harmonic transition-state theory on rev-vdW-DF2 predicts that the reaction CH3C(C)C(C)CH2* + O* → CH2C(C)C(C)CH2* + OH* on Ru(10-15) (remark: this method missed its lab check on barriers) has a log10 of the forward rate coefficient in s⁻¹ per surface site at 200 °C, for unit coverages of the reactants of -0.8, a log10 of the forward rate coefficient in s⁻¹ per surface site at 300 °C, for unit coverages of the reactants of 1.5, a log10 of the forward rate coefficient in s⁻¹ per surface site at 400 °C, for unit coverages of the reactants of 3.2 and a log10(k_rev/s⁻¹) at 300 °C, per site at unit coverages of 3.2.

r2SCAN + Boltzmann transport gives Si-terminated fluorite CoSi2(111) under a thin melt-quenched Si3N4 layer (coverage 48 atoms/nm², average of 2 configurations, as-cut spacing of 0.77 Å between the top substrate layer and the next (Co) layer, 147 Å² surface cell) (remark: this method missed its lab check on pure metals; a learned potential made the layer) a complement of the specularity parameter, 1 - p (0 for specular scattering) of 0.811 and a thickness-normalized surface resistivity contribution, Δρ·t per surface, thick film of 15.30 μΩ cm nm.